Simulation summary

1. (101)-oriented alpha-cristobalite SiO2 with 4.9 Q3 Si-OH surface sites per nm², band of the Hf-O stretch of O bonded to Hf and Si (mixed with the O-Si stretch of SiH3 bonded to O; one mode per cell) at the reacting site after the step Hf-O-H* + SiH3(NiPr2) → Hf-O-SiH3* + HNiPr2 (earlier: HfCl4 binds at O-H and loses Cl as HCl, then H2O replaces the grafted group's Cl with OH, releasing HCl (three times)), A_cell = 1.6 nm²: rev-vdW-DF2 (remark: such values missed their lab check in r2SCAN+rVV10; the product may have lower forms; less sure, as it couples to atoms that were held) harmonic frequency 381 cm^-1